Simulation summary

Tin at the gallium position in GaHf2C (R3m) (substituted fraction x = 1/7) was studied in DFT (r2SCAN) (remark: doubtful), where its substitution energy E_sub equals -0.14 eV.